Calculated properties

Calculations on Te_S in Y4SnN2S [P-6m2] (1/4 substitution) with PBEsol yield a substitution energy of 2.58 eV.
With HSE06, we obtain for Br substituting for S (next to 3 Mo) in WMoS2Te2 [R3m] (1 in 8) (remark: doubtful: it includes the strain energy of another functional's geometry) a substitution energy of 1.24 eV.
Calculations on Ir_Ti in alpha2-trititanium aluminide (1/18 substitution) with PBEsol yield a substitution energy of -0.86 eV.
With MS0, we obtain for Hg_In (site 2 of 2) in In3AlAs2Sb2 [Amm2] (1/12 substitution) (remark: doubtful: it includes the strain energy of another functional's geometry) a substitution energy of 0.76 eV.
Calculations on Sn_Al in Sc2GaAlN4 [P2/m] (1/4 substitution) with LDA (remark: doubtful: it includes the strain energy of another functional's geometry) yield a substitution energy of 4.08 eV.
Calculations on Ir_Si in fluorite-type cobalt disilicide [Fm-3m] (1/32 substitution) with PET-MAD-S 1.6 (machine-learned potential) yield a substitution energy of 0.67 eV.
Calculations on Ce substituting for Zr in rock-salt ZrC [Fm-3m] (1 in 16) with MACE-MPA-0 (machine-learned potential) yield a substitution energy of 2.22 eV.
Calculations on Na_Ca in orthorhombic calcium fluoride (1/8 substitution) with HSE06 (remark: doubtful: it includes the strain energy of another functional's geometry) yield a substitution energy of 7.91 eV.
Calculations on Hf_Ta in TaNbRu6 [I4/mmm] (1/4 substitution) with MACE-MPA-0 (machine-learned potential) yield a substitution energy of -0.12 eV.
With HSE06, we obtain for Ga_Hg (site 1 of 3) in MgCd3Hg3S7 [P1] (1/6 substitution) a substitution energy of -0.35 eV.
With r2SCAN, we obtain for Au_Ag (site 1 of 7) in NiAg11Sn4 [Pmm2] (1/22 substitution) a substitution energy of -0.21 eV.
With PBEsol, we obtain for P_As in HfRhAs [Pnma] (1/8 substitution) a substitution energy of -0.85 eV.
With rMS-RPBEl, we obtain for Zn substituting for Cu in Pt3Cu2 [P-3m1] (1 in 14) (remark: doubtful: it includes the strain energy of another functional's geometry) a substitution energy of -0.83 eV.
Calculations on Re_Si in magnesium orthosilicate [Cmc2_1] (1/6 substitution) with PBEsol yield a substitution energy of 5.30 eV.
Calculations on Fe_Ni in CoNi2Sn4 [R-3m] (1/8 substitution) with PBEsol yield a substitution energy of 0.83 eV.
With HSE06, we obtain for La_Sr in SrZnF5 [C2/c] (1/4 substitution) (remark: doubtful: it includes the strain energy of another functional's geometry) a substitution energy of -6.17 eV.
With r2SCAN+SOC, we obtain for Ba_La (site 1 of 2) in LaZnSn [P6_3/mmc] (1/12 substitution) a substitution energy of 0.45 eV.
With r2SCAN, we obtain for Al_Pb (site 3 of 3) in Pb3Cd4S5Se2 [P1] (1/6 substitution) (remark: doubtful: it includes the strain energy of another functional's geometry) a substitution energy of 0.06 eV.
Calculations on As substituting for Si in CaPdAlSi2 [I-4m2] (1 in 18) with r2SCAN yield a substitution energy of -0.01 eV.
With r2SCAN, we obtain for Al_Zn (4-fold site) in CrZnSF5 [P1] (1/4 substitution) a substitution energy of -3.79 eV.
Calculations on N_O in Ti3SiO [Cmcm] (1/6 substitution) with SevenNet-0 (machine-learned potential) yield a substitution energy of 1.27 eV.
With HSE06, we obtain for Ag substituting for Mg in MgSc2Au [P4/mmm] (1 in 8) a substitution energy of -0.35 eV.
Calculations on Rh_Bi in rhombohedral perovskite BiAlO3 (1/8 substitution) with PBEsol yield a substitution energy of 3.08 eV.
With N12, we obtain for Ni_Fe in Y2FeIr4P3 [P-4m2] (1/4 substitution) (remark: doubtful: it includes the strain energy of another functional's geometry) a substitution energy of -0.18 eV.
Calculations on Fe_Si in alpha-dicobalt silicide (1/8 substitution) with SOGGA (remark: doubtful: it includes the strain energy of another functional's geometry) yield a substitution energy of 2.25 eV.
With LDA, we obtain for Ge_P (site 2 of 4) in InAl7P4As4 [Pm] (1/16 substitution) (remark: doubtful: it includes the strain energy of another functional's geometry) a substitution energy of 2.22 eV.
With PBEsol, we obtain for Mn_Co in MoCoGa [F-43m] (1/8 substitution) (remark: doubtful) a substitution energy of 1.00 eV.
With SOGGA, we obtain for P_Se (site 2 of 3) in HgZn5Se3Te3 [P3m1] (1/12 substitution) a substitution energy of 1.65 eV.
Calculations on B_N (site 3 of 3) in Ti6CN5 [P-3m1] (1/20 substitution) with PBEsol yield a substitution energy of 2.75 eV.
With PBEsol, we obtain for Ge substituting for Al (site 3 of 3) in GaAl5P6 [P-4m2] (1 in 20) a substitution energy of 1.72 eV.
With HSE06, we obtain for Te_P (site 3 of 4) in In5AlP4As2 [Pm] (1/16 substitution) (remark: doubtful) a substitution energy of 1.13 eV.
Calculations on Te_Br (next to 1 Fe) in Cs3FeBr5 [I4/mcm] (1/20 substitution) with PET-OMat-S (machine-learned potential) yield a substitution energy of 1.72 eV.